DFT results

When a C atom (bonded to 3 H and Ga; one of 3 alike) of intact adsorbed GaMe3 on bare GaN(10-10) (coverage 1.01 per nm²) is calculated with r2SCAN on r2SCAN+rVV10 geometries (remark: at best metastable, as a reacted form is lower), the Bader atomic charge q(C) in the electronic ground state is -0.45 e, the Bader charge of C with the core hole (hole charge included) is -1.24 e, the number of electrons gained by the adsorbate on core-hole formation from Bader analysis, which overestimates the charge transfer is 0.17 and the difference between the highest and lowest initial-state C 1s shifts of like atoms is 0.11 eV.
We ran HSE06 on r2SCAN geometries on a Zn atom (bonded to 4 O; 2.85 Å from the defect) at an O vacancy with one H 2.3 Å away (charge -1; as H on metal; the missing O was bonded to 1 In and 3 Zn; the metals nearest to the vacant site are In at 1.9 Å, Zn at 2.0 Å, Zn at 2.2 Å, Zn at 2.2 Å and In at 3.0 Å) in amorphous In-Zn oxide (In:Zn = 1:1) (remark: such values missed their lab check; a learned potential made the glass; it may ionize in a larger cell; metals trap two of the electrons, and in HSE06 such forms are almost never as stable as charge +1) and found that its zinc-67 quadrupolar coupling C_Q is 18.4 MHz.
When one Cd adatom on free-standing monolayer h-BN with a four-atom hole (one N and its three neighbours) whose 6 rim atoms are replaced by O is calculated with RPBE on r2SCAN+rVV10 geometries (remark: not checked against measurements), the energy barrier for passing through the monolayer from the landing site is 2.38 eV.
When a Ga atom (bonded to 6 O; 3.66 Å from the defect) at an O vacancy with one H 2.8 Å away (charge -1; as H on metal; the missing O was bonded to 3 Ga; the metals nearest to the vacant site are Ga at 1.5 Å, Ga at 1.6 Å, Ga at 2.3 Å, Ga at 2.9 Å and Ga at 3.1 Å) in amorphous Ga-Zn oxide (Ga:Zn = 5:1) is calculated with HSE06 on r2SCAN geometries (remark: such values missed their lab check; a learned potential made the glass; metals trap two of the electrons), the quadrupole interaction constant C_Q of the ⁷¹Ga nucleus is -21.8 MHz.
We ran RPBE//r2SCAN+rVV10 on the reaction O-H* + Ni(acac)2 → O-Ni(acac)* + Hacac (first ligand exchange) on hydroxylated (0001) surface of α-Al2O3 with a bridging OH density of 15.3 nm⁻² (slab model with a 1.37 nm² lateral cell) (remark: r2SCAN+rVV10 missed its lab check on barriers; a spin crossing wasn't calculated) and found that its saddle-point energy relative to the separated reactants is 2.18 eV and its activation energy of the reverse reaction starting from the adsorbed products is 0.38 eV.
When a vacant Ge site near the boundary between HfO2 and a Ge(001) substrate (0.5 Å into the Ge from interface 1, the upper (001) face of Ge against HfO2, at a site bonded to 2 Ge + 2 O, Fermi level at the VBM of Ge, against Ge) is calculated with r²SCAN (remark: one site in one model; includes a wider rearrangement of the stack; not converged with the cell's size; not checked against measurements), the ΔHf (q = -2) is 1.44 eV, the ΔHf (q = -3) is 2.01 eV and the ΔHf (q = -4) is 2.82 eV.
We ran RPBE on Y at the bcc Mo Σ11 (332)[1-10] symmetric tilt boundary (areal solute density 1/0.93 nm⁻²) (remark: only its sign in r2SCAN was checked against measurements) and found that its effect of solute on work of separation, per solute atom, Rice-Wang (positive = cohesion-enhancing, negative = embrittling), ground-state solute site on either fracture surface is -1.77 eV.
We ran LAK on r2SCAN geometries on a Zn atom (bonded to 5 O; to 4 O without the defect; 2.40 Å from the defect) at interstitial H (charge +1; as a hydroxyl; nearest metals Ga at 2.3 Å, Zn at 2.4 Å, Ga at 2.5 Å, Ga at 2.5 Å and Zn at 2.6 Å) in amorphous Ga-Zn oxide (Ga:Zn = 2:1) (remark: such values missed their lab check; a learned potential made the glass) and found that its zinc-67 quadrupolar coupling C_Q is -29.3 MHz.
We ran r2SCAN+rVV10 on the band of the Si-O stretch of OH bonded to Si (mixed with the bend of OH bonded to Si; motion of the slab's own bonds; the lower in wavenumber of 2 such; one mode per cell) at the reacting site after the step Zr-O-H* + HfCl4 → Zr-O-HfCl3* + HCl (earlier: ZrCl4 binds at O-H and loses Cl as HCl, then H2O replaces the grafted group's Cl with OH, releasing HCl (three times)) on hydroxylated (101) face of α-cristobalite SiO2 with 4.9 OH nm⁻² present as single silanols (computational cell 1.6 nm² in area) (remark: not checked against measurements; the product may have lower forms) and found that its integrated IR absorption intensity per cell, polarised along the surface normal is 3.4 km/mol.
We ran rev-vdW-DF2 on NiCp(NO) adsorbed on Al-terminated Ni2Al3(10-11) (remark: this method missed its lab check on binding energies; some starts fell apart, so it may be short-lived) and found that its harmonic-oscillator adsorption free energy at 10 Pa, 200 °C is -1.95 eV, its harmonic-oscillator adsorption free energy at 10 Pa, 300 °C is -1.68 eV and its harmonic-oscillator adsorption free energy at 10 Pa, 400 °C is -1.41 eV.
We ran r2SCAN-D4/SMD//B3LYP-D4 on the aqueous cleavage of the Ga-O bond of Ga(OH)2(H2O)-OIn(OH)2(H2O) (a cluster model of an oxide of In, Ga, Zn or Sn, such as IGZO or ITO) by oxalic acid (3 further explicit waters, etchant at 1 mol/L, a path on which the metal first binds the new group) (remark: this method missed its lab check; includes the metal's uptake of water; the metal may hold too few waters; forms with a further bridge, which can be much lower, were left out) and found that its ΔG of the reactant complex vs. separated reactants (25 °C) is -50.4 kJ/mol, its Gibbs energy of activation Δ‡G for TS1 measured from the isolated reactants (formation of the Ga-O bond, 25 °C) is -44.5 kJ/mol, its Gibbs energy with respect to the infinitely separated reactants of the intermediate with the bond intact and a new group other than water coordinated to the metal at 25 °C is -80.8 kJ/mol, its ΔG_TS2 relative to the free reactants (Ga-O breaking, T = 25 °C) is -28.3 kJ/mol and its free energy of the product complex with respect to the isolated reactants at 25 °C is -46.0 kJ/mol.
We ran optB88-vdW//rev-vdW-DF2 on CH3NCH* dissociation into CH3N* and CH* on the Co/Si-terminated CoSi2(110) surface (remark: the same calculation in rev-vdW-DF2 missed its lab check) and found that its activation energy from the adsorbed reactant is 1.04 eV.
We ran PBEsol on r2SCAN geometries on interstitial Sb in amorphous AlN (energetically preferred site of each cell, arithmetic mean over cells) (remark: not checked against measurements; a learned potential made the glass) and found that its E(+1/+2) - E_VBM is 0.20 eV.
We ran r²SCAN on an In atom (bonded to 4 O; to 5 O without the defect; 2.51 Å from the defect) at an O vacancy holding one H (charge +1; as H on metal; the missing O was bonded to 4 In; nearest metals In at 2.1 Å, In at 2.3 Å, In at 2.5 Å, In at 2.6 Å and Ga at 3.3 Å) in amorphous multicomponent oxide with In, Ga and Zn cations in a mole ratio of 4:1:1 (remark: such values missed their lab check, which had only other elements; a learned potential made the glass) and found that its C_Q (e²qQ/h) of ¹¹⁵In is -261 MHz and its quadrupolar asymmetry parameter ηQ is 0.77.
We ran ωB97M-V/SMD//B3LYP-D4 on the aqueous cleavage of the Si-O bond of Si(OH)3-OC2H5 (a cluster model of deposited SiO2) by water (helped by H3PO4) (3 further explicit waters, etchant at 1 mol/L, an alternative to the lowest path found, associative path) (remark: this method missed its lab check) and found that its overall free-energy barrier ΔG‡ (25 °C, largest climb from the reactants or any earlier minimum) is 74.6 kJ/mol.
When the reaction SiH3Cl(g) → SiH3* + Cl* (dissociative adsorption; SiH3 goes to the Ge atom and Cl to the Sn atom) at neighbouring atoms of two dimers in one row (bare Ge and bare Sn) on otherwise H-covered Ge(001)-2×1 (2.56 nm² cell) is calculated with r2SCAN+rVV10, the ZPE shift of the forward reaction barrier, from the adsorbed state is -0.03 eV, the ZPE correction to the apparent activation barrier, measured from the separated reactants is 0.00 eV, the ZPE correction to the adsorption energy of the unreacted adsorbed state is 0.03 eV and the zero-point correction to ΔE_rxn, from the separated reactants to the product is 0.01 eV.